First-principles data

strontium ruthenium tin oxide (Sr₂RuSnO₆) (space group C2/m) (+1% uniaxial strain along [100]) was studied in PBEsol, where its distance from Sn to its farthest first-shell neighbor equals 2.067 Å and its mean strain normal to the load axis equals -0.320 %.
SnGe (space group Fmmm) (+1.5% biaxial strain in the (001) plane) was studied in PBE, where its distance from Sn to its farthest first-shell neighbor equals 3.317 Å and its strain perpendicular to the (001) plane equals -1.226 %.
Within PBEsol, ordered Sn₀.₁₂₅Si₀.₈₇₅C (space group Cm) (+0.5% biaxial strain in the (001) plane) is found to have a distance from Sn to its farthest first-shell neighbor of 2.135 Å and a strain perpendicular to the (001) plane of -0.159 %.
ordered Sn₀.₂₅Si₀.₇₅O₂ (space group C2) (-2.4% biaxial strain in the (001) plane) was studied in PBEsol, where its distance from Sn to its farthest first-shell neighbor equals 1.952 Å and its strain perpendicular to the (001) plane equals 0.115 %.